Simulation summary

Formula, Space group, Functional, Result
Sc2AgC, R-3m, r2SCAN meta-GGA, main component Vzz of the EFG tensor at Sc 1.73 ×10²¹ V/m²; (Vxx − Vyy)/Vzz at the Sc site 0.00; magnitude of CQ(Sc) 9.20 MHz; Sc NQR frequency ν_NQR (highest line) 1.97 MHz; main component Vzz of the EFG tensor at Ag -0.26 ×10²¹ V/m²; (Vxx − Vyy)/Vzz at the Ag site 0.00
Fr2TiTe3O12, No. 166, r2SCAN meta-GGA, main component Vzz of the EFG tensor at Te -18.2 ×10²¹ V/m²; (Vxx − Vyy)/Vzz at the Te site 0.27
ScZrN2, No. 123, r2SCAN meta-GGA, main component Vzz of the EFG tensor at Sc 0.05 ×10²¹ V/m²; (Vxx − Vyy)/Vzz at the Sc site 0.00; magnitude of CQ(Sc) 0.241 MHz; Sc NQR frequency ν_NQR (highest line) 0.052 MHz; main component Vzz of the EFG tensor at Zr -0.85 ×10²¹ V/m²; (Vxx − Vyy)/Vzz at the Zr site 0.00
Ca3MgPd3, No. 63, r2SCAN meta-GGA, main component Vzz of the EFG tensor at Mg 2.56 ×10²¹ V/m²; (Vxx − Vyy)/Vzz at the Mg site 0.68; magnitude of CQ(Mg) 12.3 MHz; Mg NQR frequency ν_NQR (highest line) 3.43 MHz
Ca3Ga3SbSi2O14, No. 150, r2SCAN meta-GGA, main component Vzz of the EFG tensor at Si -2.84 ×10²¹ V/m²; (Vxx − Vyy)/Vzz at the Si site 0.00
Rb2ReF7, No. 15, r2SCAN meta-GGA, main component Vzz of the EFG tensor at Rb 5.02 ×10²¹ V/m²; (Vxx − Vyy)/Vzz at the Rb site 0.60; magnitude of CQ(Rb) 16.2 MHz; Rb NQR frequency ν_NQR (highest line) 8.59 MHz; main component Vzz of the EFG tensor at Re -22.8 ×10²¹ V/m²; (Vxx − Vyy)/Vzz at the Re site 0.30
CsZnScTe3, No. 63, r2SCAN+rVV10, main component Vzz of the EFG tensor at Cs 5.09 ×10²¹ V/m²; (Vxx − Vyy)/Vzz at the Cs site 0.30; magnitude of CQ(Cs) 0.422 MHz; Cs NQR frequency ν_NQR (highest line) 0.090 MHz; main component Vzz of the EFG tensor at Zn -2.04 ×10²¹ V/m²; (Vxx − Vyy)/Vzz at the Zn site 0.75
Ca3Au2Sb, P-3m1, r2SCAN meta-GGA, main component Vzz of the EFG tensor at Sb 4.61 ×10²¹ V/m²; (Vxx − Vyy)/Vzz at the Sb site 0.00; magnitude of CQ(Sb) 60.5 MHz; Sb NQR frequency ν_NQR (highest line) 18.1 MHz